Calculated properties

Q: What does optB88-vdW//rev-vdW-DF2 give for atomic F adsorbate/Pt(111) system (remark: the same calculation in rev-vdW-DF2 missed its lab check on binding energies)?
A: The ΔG<sub>ads</sub> (harmonic approximation, 200 °C, 10 Pa) is -2.10 eV, the ΔG<sub>ads</sub> (harmonic approximation, 300 °C, 10 Pa) is -1.90 eV and the ΔG<sub>ads</sub> (harmonic approximation, 400 °C, 10 Pa) is -1.70 eV.

Task: estimate the DFT-r2SCAN result for interstitially incorporated Mg in amorphous CaMgSi<sub>2</sub>O<sub>6</sub> (net charge +2, mean of the cells) (remark: not checked against measurements; a learned potential made the glass; a lower path may be missing).
Answer: overall barrier to travel 10 Å from the most stable position 2.29 eV

Q: What does r2SCAN on HSE06 geometries give for a Ta<sub>i</sub> center in α-aluminum oxide (space group R-3c) (charge +2, spin 1/2, about Ci symmetry, nucleus: Al with 6 O at 1.80 to 2.00 Å, 2.91 Å from the atom with the most spin, mean of 2 alike) (remark: this charge is never the stable one; the sign means little, as η is near 1)?
A: The ²⁷Al C<sub>Q</sub> is 3.08 MHz.

Task: estimate the r2SCAN+rVV10 result for polar orthorhombic (Pca21) HfO2 with Sc on 6.25% of the cation sites and compensating vacancies on 1.56% of the O sites (clamped to the polar phase's (001) plane at -2% biaxial strain, in its own lowest orientation, one quasi-random Hf30Sc2O63 cell) (remark: not checked against measurements).
Answer: theoretical E<sub>g</sub> (counting any defect levels) 3.91 eV

Q: What does r2SCAN on HSE06 geometries give for Ba on Hf's site next to W on Hf's site in monoclinic HfO2 (space group P21/c) (charge +1, spin 1/2, about C1 symmetry, nucleus: W with 7 O at 1.79 to 2.25 Å, part of the defect, 4.68 Å from the atom with the most spin) (remark: a lower, rearranged state exists)?
A: The atomic spin population (Voronoi partitioning) is 0.000 electrons.

Q: What does HSE06 (relaxed in HSE06) + transition-state theory with r2SCAN prefactors give for hydrogen interstitial (H_i) in a-In-Hf-Zn-O with In:Hf:Zn = 3:1:2 (145-atom cell, configuration 2) (remark: a learned potential made the glass; the activation energy is too high, to judge by measurements on In-Ga-Zn oxides)?
A: The activation energy for defect diffusion (charge +1, 100–400 °C) is 1.13 eV and the log10 of the frequency factor D<sub>0</sub> for diffusion in cm²/s, charge +1, 100–400 °C is -0.9.

Q: What does DFT-PBEsol give for the band of the symmetric Si-O stretch of O bonded to C and Si (mixed with the symmetric Si-O stretch of O bonded to two Si; one mode per cell) at the reacting site after the step O-H* + SiPh(OMe)3 → O-SiPh(OMe)2* + MeOH on amorphous SiO<sub>2</sub> with a surface OH density of 4.1 nm⁻² (simulation cell of 1.5 nm²) (remark: such values missed their lab check in r2SCAN+rVV10; one small patch, and a learned potential made the glass; the product may have lower forms)?
A: The harmonic wavenumber is 765 1/cm.

Q: What does DFT-r2SCAN give for an O atom (bonded to 2 In and 1 Ga; 2.73 Å from the defect) at interstitial H (charge -1; as a hydroxyl; nearest metals Ga at 2.4 Å, In at 2.7 Å, In at 2.8 Å, Ga at 3.0 Å and Ga at 3.1 Å) in a-In-Ga-O (cation ratio In:Ga = 1:1) (remark: not checked against measurements; a learned potential made the glass; it may ionize in a larger cell; metals trap two of the electrons, and in HSE06 such forms are almost never as stable as charge +1; without the cell's charged background, about 0.2 eV higher per unit of positive charge; with the core hole its sign may differ)?
A: The O 1s binding energy shift without final-state effects, relative to the O average in the defect-free film is -0.31 eV and the defect-induced initial-state shift in the O 1s binding energy of the same atom is 0.16 eV.

Q: What does HSE06 on r2SCAN geometries give for a Zn atom (bonded to 5 O; 3.73 Å from the defect) at an O vacancy holding one H (charge -1; as H on metal; the missing O was bonded to 2 In and 2 Zn; nearest metals Zn at 1.7 Å, Zn at 2.0 Å, In at 2.3 Å, In at 2.4 Å and Ga at 3.5 Å) in amorphous multicomponent oxide with In, Ga and Zn cations in a mole ratio of 5:1:3 (remark: such values missed their lab check; a learned potential made the glass; it may ionize in a larger cell; metals trap two of the electrons, and in HSE06 such forms are almost never as stable as charge +1)?
A: The ⁶⁷Zn C_Q is 18.8 MHz.

Q: What does LAK on r2SCAN geometries give for an In atom (bonded to 5 O; 3.65 Å from the defect) at an O vacancy (charge 0; the missing O was bonded to 2 In and 1 Ga; nearest metals In at 1.7 Å, Ga at 1.9 Å, In at 2.4 Å, In at 3.4 Å and In at 3.4 Å) in a-In-Ga-O (cation ratio In:Ga = 2:1) (remark: such values missed their lab check, which had only other elements; a learned potential made the glass; it may ionize in a larger cell)?
A: The ¹¹⁵In quadrupolar coupling constant C_Q is -166 MHz.

Q: What does ωB97M-V//r2SCAN+rVV10 give for the reaction CH3* + H* → CH4(g) (recombinative desorption) at two bonded surface atoms (Ga-CH3 and N-H) on GaN(10-10), otherwise clean, with a single Sc in the closest top site of the same kind not bonded to the site (surface supercell of 1.32 nm²) (remark: not checked against measurements)?
A: The net reaction energy to the desorbed, separated products is 1.78 eV, the E<sub>rxn</sub>, adsorbed final state, no desorption is 1.27 eV and the energy cost of desorbing the gaseous product from the surface is 0.51 eV.

Q: What does DFT-PBEsol give for W at the Ir(111)/TaN(0001) coincidence interface with N-terminated WC-type TaN (interfacial solute density of one atom per 1.02 nm², 16:13 surface cells in coincidence at 13.9°, TaN side strained by 2.7% and 2.7%) (remark: the same calculation in r2SCAN missed its lab check; an idealized interface, with no sites tried inside the TaN; the fracture surfaces are metastable)?
A: The Rice-Wang ΔW<sub>sep</sub> per solute, solute retained on the cleaved Ir surface (< 0 embrittling) is 0.00 eV.

Q: What does HSE06+D3(BJ)//r2SCAN+rVV10 give for Co_6 cluster on the clean m-ZrO<sub>2</sub>(-111) surface (before reaction with the surface) (remark: the same calculation in r2SCAN+rVV10 missed its lab check; the flat form isn't level)?
A: The E<sub>upright</sub>/heaped − E<sub>flat</sub> is -0.38 eV.

Task: estimate the DFT-r2SCAN result for beryllium oxide (space group P6<sub>3</sub>mc) (wurtzite phase, under uniaxial tensile stress in the [10-10] direction).
Answer: energy relative to the unstrained structure at 13.2% tensile strain 124.6 meV per atom, energy relative to the unstrained structure at 14.1% tensile strain 138.9 meV per atom, energy relative to the unstrained structure at 14.6% tensile strain 145.9 meV per atom, energy relative to the unstrained structure at 14.8% tensile strain 149.3 meV per atom and energy relative to the unstrained structure at 15% tensile strain 152.8 meV per atom

Q: What does HSE06 on r2SCAN+rVV10 geometries give for HfO<sub>2</sub>:Eu (Pca2₁, 6.25% cation-site substitution, 1.56% of O sites vacant for charge balance) (zero pressure, single Hf<sub>30</sub>Eu<sub>2</sub>O<sub>63</sub> SQS realization, uniform (no nucleation or domain walls) switching via Pbcm with through-plane O displacement past the cations) (remark: 4f levels left out)?
A: The theoretical E<sub>g</sub> (at the transition state) is 4.86 eV.

Q: What does HSE06 + transition-state theory with a kT/h prefactor give for a regular O atom near the interface of SiO2 on Si(110) (0.7 Å into the amorphous SiO2 from interface 1, total charge +1, reaction: H in a bond of the channel → H on the interface's O) (remark: one path at one site in one model; not checked against measurements)?
A: The log10 k_−1 (k_−1 in s⁻¹, reverse step, ZPE-corrected) at 125 °C is -3.6 and the log10 k_−1 (k_−1 in s⁻¹, reverse step, ZPE-corrected) at 400 °C is 3.4.

Task: estimate the r2SCAN with a full core hole result for an O atom (neighbours Ga at 1.88 Å (which has 4 O), In at 2.06 Å (5 O), In at 2.30 Å (6 O); 2.24 Å from the defect) at an O vacancy (charge +2; the missing O was bonded to 2 In and 1 Ga; nearest metals Ga at 2.0 Å, In at 2.2 Å, In at 2.5 Å, Ga at 3.3 Å and Zn at 3.6 Å) in amorphous multicomponent oxide with In, Ga and Zn cations in a mole ratio of 2:1:2 (convolved with a 1 eV broadening function, energies calibrated on the observed peak of ZnO) (remark: such values missed their lab check; a learned potential made the glass; includes a lasting rearrangement of the glass).
Answer: O K-edge absorption onset at a cross section of 0.25 Mb 530.99 eV, centre of gravity of the oxygen K-edge X-ray absorption spectrum over 528–548 eV 538.41 eV, position of the 1st of 5 absorption peaks at the O K edge 533.0 eV, hν at the 2nd of 5 O K-edge absorption maxima 534.7 eV, O K-edge absorption peak energy (3rd of 5 peaks) 537.7 eV and O K-edge XAS peak position (4th of 5 peaks) 541.3 eV

Task: estimate the DFT-HSE06 result for a Ga vacancy with added 3 H near the interface of amorphous Al2O3 on amorphous InGaZnO4 (2.2 Å into the amorphous InGaZnO4 from interface 1) (remark: one site in one model; includes a wider rearrangement of the stack; the passivant doesn't stay bonded at the defect; the defect moves or rebonds away from this site; its depth differs with its charge; not checked against measurements).
Answer: binding energy of 3 H relative to free atoms (positive = bound), in charge state 0 before and after 13.10 eV

Task: estimate the result of a mean-field microkinetic model on rev-vdW-DF2 (worse than guessing on published processes) for the thermal ALD cycle Ru(dmbd)(CO)<sub>3</sub> / purge / H<sub>2</sub>O / purge for Ru on Ru(10-11) (doses: 10 Pa for 2 s then 100 Pa for 10 s, with 5 s purges, dmbd: 2,3-dimethylbutadiene) (remark: this model missed its lab check; the precursor already loosens a ligand as it lands; the model has no sink for the precursor's carbon, so any that stays limits growth; no sign that the precursor is stable; rests on which adsorbates are assumed to crowd each other; the precursor may go on decomposing, so the real window may end far lower; the film may be impure).
Answer: maximum deposition temperature within the ALD window, scanned from 50 to 400 °C 400 °C

Q: What does DFT-HSE06 give for Fe<sub>Ga</sub>–Cl<sub>O</sub> in β-gallium(III) oxide (space group C2/m) (charge +1, spin 5/2, on the O site with 3 Ga at a mean 1.91 Å and the Ga site with 6 O at a mean 2.00 Å, about C1 symmetry, nucleus: O with 2 Ga at 1.84 to 1.85 Å and 1 Fe at 1.93 Å, 1.93 Å from the atom with the most spin)?
A: The principal component of A(¹⁷O) with the smallest absolute value is -12.1 MHz, the intermediate-magnitude principal value of the ¹⁷O hyperfine tensor is -15.8 MHz, the ¹⁷O A-tensor eigenvalue of largest magnitude is -19.0 MHz and the A<sub>iso</sub>^core(¹⁷O) is 3.28 MHz.

Q: What does rev-vdW-DF2 give for SiClCH3 on the Mo/Si-terminated (110) surface of tetragonal MoSi2?
A: The total net Bader charge summed over the adsorbate atoms is -0.35 e, the ΔΦ upon adsorption (1 adsorbate per 1.25 nm²) is -0.09 eV and the maximum harmonic vibrational wavenumber of the adsorbate is 3026 1/cm.

Task: estimate the r2SCAN ΔSCF result for C on As's site next to O on As's site in zinc-blende AlAs (space group F-43m) (charge 0, atom: C with 4 Al at 1.94 to 2.03 Å, part of the defect) (remark: such values missed their lab check; one k-point can split like atoms by about 0.3 eV).
Answer: ΔE<sub>B</sub>(C 1s) relative to C_As (q = -1) 0.46 eV, C 1s BE shift due to initial-state effects, relative to the C-on-As defect at q = -1 0.45 eV and final-state relaxation contribution to the C 1s BE shift (reference: C on the As sublattice at charge -1) 0.01 eV

Q: What does LAK on r2SCAN geometries give for InGaZnO<sub>4</sub> (space group R3m) with 6.25% Tl substitution on the Zn sublattice (7.7×10²⁰ cm⁻³) (crystalline, Ga and Zn in distinct layers, ordered neutral dopants, lattice constants fixed at pristine r2SCAN values, SOC neglected) (remark: not checked against measurements)?
A: The ε<sub>F</sub> − ε<sub>c</sub> for the undoped host with a jellium background at matched electron concentration is 0.973 eV.

Q: What does BEEF-vdW on rev-vdW-DF2 geometries give for an ordered monolayer of the thiol C10H5F17S (R-SH → RS* + ½ H2, R = 1H,1H,2H,2H-perfluorodecyl) on bare tetragonal W<sub>2</sub>N(001), of the β-Mo<sub>2</sub>N type (remark: this kind of calculation missed its lab check)?
A: The SAM packing density with the lowest energy per adsorbate (2.18 vs 2.73 vs 3.64) is 2.73 molecules/nm².

Task: estimate the LC-ωPBE-D3(BJ)/SMD//B3LYP-D4 result for the aqueous oxidation of the In-P bond of In(OH)2(H2O)-PH2 (a cluster model of InP) by H2O2 (1 further explicit water, etchant at 1 mol/L, multistep oxidation) (remark: this method missed its lab check; includes the metal's uptake of water; the metal may hold too few waters).
Answer: complexation free energy at 25 °C (reactant complex minus separated reactants) 0.3 kJ mol⁻¹, Gibbs energy of the first transition state relative to the separated reactants (P-O forms, O-O breaks and H transfer, 25 °C) 141.9 kJ/mol, ΔG(INT1) relative to the separated reactants, bond intact and no new ligand but water on the metal after oxidant cleavage, 25 °C -321.5 kJ mol⁻¹, G<sub>rel</sub>(TS2) at 25 °C (In–O bond making, isolated reactants = 0) -314.4 kJ mol⁻¹, Gibbs energy of the second intermediate relative to the separated reactants (with the bond whole and a new group other than water on the metal after the oxidant has split, 25 °C) -321.9 kJ/mol and Gibbs energy of the third intermediate relative to the separated reactants (with the bond whole and a new group other than water on the metal after the oxidant has split, 25 °C) -302.6 kJ/mol

Q: What does PBEsol on HSE06 geometries give for Ti on Al's site next to interstitial H in wurtzite AlN (space group P63mc) (charge -2, spin 1, about Cs symmetry, nucleus: N with 3 Al at 1.81 to 1.84 Å and 1 Ti at 2.19 Å, 2.19 Å from the atom with the most spin)?
A: The isotropic part of the nitrogen-14 hyperfine tensor is -2.39 MHz, the nitrogen-14 anisotropic hyperfine parameter (A∥ − a)/2 is -0.52 MHz, the C<sub>Q</sub>(¹⁴N) is -0.16 MHz and the atomic spin population (Voronoi partitioning) is 0.056 electrons.

Task: estimate the detailed balance with unit sticking on optB88-vdW//rev-vdW-DF2 result for IrO<sub>2</sub> on the (100) surface of iridium (remark: the same calculation in rev-vdW-DF2 missed its lab check on binding energies).
Answer: log10 of the rate constant for desorption in s⁻¹ at 200 °C -33.4, log10 of the rate constant for desorption in s⁻¹ at 300 °C -24.4 and log10 of the rate constant for desorption in s⁻¹ at 400 °C -18.2

Task: estimate the r2SCAN+rVV10 result for a surface In atom (bonded to 5 O, and to F of the adsorbate; 0.9 Å below the adsorbate-free surface's top heavy atom) beside reacted WF6 (split into F5W (on In and O) and F (on In)) on pristine bixbyite-type In<sub>2</sub>O<sub>3</sub>(111) (coverage 0.56 × 10¹⁴ cm⁻²) (remark: other products may be lower).
Answer: minimum In–O bond length 2.12 Å, length of the longest indium–oxygen bond 2.23 Å and d(In–F_ads) 2.22 Å

Task: estimate the ωB97X-D3(BJ) result for the gas-phase silylation Cu(dmap)2 + SiH2Cl2 → Cu(SiHCl2)(dmap) + Hdmap (Hdmap: 1-dimethylamino-2-propanol, dmap: 1-dimethylamino-2-propoxide).
Answer: transition-state entropy at 298 K and 1 bar (relative to the separated reactants, doublet path, step 1 of 2) -179.7 J/(mol K) and zero-point contribution to the transition-state enthalpy (relative to the separated reactants, doublet path, step 1 of 2) -3.3 kJ/mol

Task: estimate the ωB97X-D3(BJ) result for the gas-phase NbF<sub>5</sub> + GeH<sub>3</sub> → NbF<sub>4</sub> + GeH<sub>3</sub>F abstraction transition state (doublet PES).
Answer: breaking Nb–F bond length 2.00 Å, Mayer bond order of the breaking Nb–F bond 0.62, interatomic distance R(Ge-F) of the incipient bond 2.31 Å and Mayer bond order of the developing germanium–fluorine bond 0.19

Task: estimate the r2SCAN+rVV10 result for an MFM capacitor at V = 0 (film: Pca21 Hf<sub>0.5</sub>Zr<sub>0.5</sub>O<sub>2</sub> (001), both electrodes: TiN (111) with N termination) (8 cation planes thick, ordered alloy, rock-salt TiN strained to fit the film, abrupt single-domain model, polarization counted from cubic fluorite, with 1 O added for each outermost cation at its top interface, polarized away from the top interface) (remark: not checked against measurements; an electrode reconstructed; sensitive to spin; an electrode reconstructed in the reference capacitor).
Answer: top-interface n-type SBH change from its stoichiometric value 1.05 eV

Q: What does r2SCAN with a full core hole give for an O atom (neighbours Zn at 1.97 Å (which has 4 O), In at 2.12 Å (6 O), In at 2.21 Å (6 O), In at 2.29 Å (3 O); 3.16 Å from the defect) at an O vacancy (charge 0; the missing O was bonded to 3 In; nearest metals In at 1.6 Å, In at 1.9 Å, In at 2.1 Å, In at 3.6 Å and In at 3.6 Å) in a-In-Zn-O (cation ratio In:Zn = 5:1) (convolved with a 1 eV broadening function, energies calibrated on the observed peak of ZnO) (remark: such values missed their lab check; a learned potential made the glass)?
A: The O K-edge absorption onset at a cross section of 0.25 Mb is 531.84 eV, the centre of gravity of the oxygen K-edge X-ray absorption spectrum over 528–548 eV is 537.91 eV and the position of the only O K-edge absorption peak is 534.8 eV.